Calculations on AuCaBa2 (space group Amm2) with DFT-HSE06 yield a calculated band gap Eg of 0.0 eV.